We ran PBEsol on Cd₂Hg₂Te₃S (P1) (remark: doubtful: it relaxed to a cell whose proportions differ from the given one's by over 8%) and found that its enthalpy of formation is -0.28 eV/atom.

We ran r²SCAN-L on VMo2TaS8 (P3m1) (remark: doubtful: it includes the strain energy of another functional's geometry) and found that its enthalpy of formation is -1.04 eV/atom.

We ran HLE17 on BaCaPH (P6₃mc) and found that its electron effective mass m* is 1.56 m₀.

We ran M06-SX on Hf3PtSe8 (P1) (-3% biaxial strain in the (001) plane) and found that its calculated VBM–CBM gap is 1.04 eV.